Computed values

Calculations on NaCdF$_3$ (sodium cadmium fluoride) (No. 221) with PET-MAD-S 1.6+D3(BJ) (machine-learned potential) yield a lowest optical phonon frequency at Γ (imaginary shown as negative) of -135.1 cm-1. Calculations on YCrRh$_6$ intermetallic (No. 123) with PET-OMat-S (machine-learned potential) yield a lowest optical phonon frequency at Γ (imaginary shown as negative) of 78.93 cm-1. Calculations on YTaN2O (P21/c) with MACE-MPA-0 (machine-learned potential) yield a lowest optical phonon frequency at Γ (imaginary shown as negative) of 63.74 cm-1. With PET-OMat-S (machine-learned potential), we obtain for Fe3Co2Pt6Ni (Amm2) a lowest optical phonon frequency at Γ (imaginary shown as negative) of 54.64 cm-1. With MACE-MPA-0 (machine-learned potential), we obtain for GaScAl2N4 (I-4m2) a lowest optical phonon frequency at Γ (imaginary shown as negative) of 109.5 cm-1. With SevenNet-l3i5 (machine-learned potential), we obtain for Al7N3Sb2As2 (P1) a lowest optical phonon frequency at Γ (imaginary shown as negative) of 67.29 cm-1. Calculations on Ca$_2$MgS$_3$ (calcium magnesium sulfide) (No. 164) with DFT-PBEsol yield a lowest optical phonon frequency at Γ (imaginary shown as negative) of 128.5 cm-1, an average high-frequency dielectric constant of 5.366, a mean long-wavelength refractive index of 2.316 and a birefringence Δn (n$_e$ − n$_o$) of 0.006. With PET-MAD-S 1.6 (machine-learned potential), we obtain for AsBiFr$_3$Na$_2$Rb (No. 156) a lowest optical phonon frequency at Γ (imaginary shown as negative) of 24.43 cm-1. With rVV10, we obtain for S$_2$Se$_2$SnV (No. 164) a lowest optical phonon frequency at Γ (imaginary shown as negative) of 28.43 cm-1. With DFT-PBEsol, we obtain for Sc$_6$PtTe$_2$ (scandium platinum telluride) (No. 189) a lowest optical phonon frequency at Γ (imaginary shown as negative) of 49.99 cm-1. Calculations on BaZnAlGa$_2$ intermetallic (No. 44) with DFT-PBEsol yield a lowest optical phonon frequency at Γ (imaginary shown as negative) of 77.43 cm-1. Calculations on RbNCO (R3m) with DFT-PBEsol yield a lowest optical phonon frequency at Γ (imaginary shown as negative) of 100.9 cm-1, an average high-frequency dielectric constant of 2.071, a mean long-wavelength refractive index of 1.439 and a birefringence Δn (n$_e$ − n$_o$) of 0.213. With MACE-MPA-0 (machine-learned potential), we obtain for Fe3Co3Pt2 (P4mm) a lowest optical phonon frequency at Γ (imaginary shown as negative) of 57.54 cm-1. Calculations on I$_4$Rb$_2$S (No. 139) with DFT-PBEsol yield a lowest optical phonon frequency at Γ (imaginary shown as negative) of 20.13 cm-1, an average high-frequency dielectric constant of 4.381 and a mean long-wavelength refractive index of 2.093. Calculations on FePdNi intermetallic (No. 12) with DFT-PBEsol yield a lowest optical phonon frequency at Γ (imaginary shown as negative) of 145.7 cm-1. Calculations on Sr$_5$Pd intermetallic (No. 123) with DFT-PBEsol yield a lowest optical phonon frequency at Γ (imaginary shown as negative) of 28.80 cm-1. With PET-OMat-S (machine-learned potential), we obtain for YFe$_3$Ni$_2$ intermetallic (No. 191) a lowest optical phonon frequency at Γ (imaginary shown as negative) of 115.9 cm-1. With MACE-MPA-0 (machine-learned potential), we obtain for TbYIn2Al4 (P4/mmm) a lowest optical phonon frequency at Γ (imaginary shown as negative) of 80.26 cm-1. With PET-OMat-S (machine-learned potential), we obtain for ordered Mg$_{0.25}$Hg$_{0.5}$Zn$_{0.25}$Se (No. 160) a lowest optical phonon frequency at Γ (imaginary shown as negative) of 21.69 cm-1. With PET-OMAD-S+D3(BJ) (machine-learned potential), we obtain for ZrPt$_2$S$_6$ (zirconium platinum sulfide) (No. 12) (remark: doubtful: it relaxed to a cell whose proportions differ from the given one's by over 8%) a lowest optical phonon frequency at Γ (imaginary shown as negative) of 16.43 cm-1. Calculations on V2Mn3Co (R-3m) with SevenNet-0 (machine-learned potential) yield a lowest optical phonon frequency at Γ (imaginary shown as negative) of 54.90 cm-1. With PET-OMAD-S (machine-learned potential), we obtain for KAgCdS2 (P2/c) a lowest optical phonon frequency at Γ (imaginary shown as negative) of 23.90 cm-1. With PET-OMat-S (machine-learned potential), we obtain for AuSnSb (gold tin antimonide) (No. 216) a lowest optical phonon frequency at Γ (imaginary shown as negative) of 78.09 cm-1. With PET-MAD-S 1.6 (machine-learned potential), we obtain for As$_2$Bi$_3$La$_6$Sb (No. 12) a lowest optical phonon frequency at Γ (imaginary shown as negative) of 45.95 cm-1.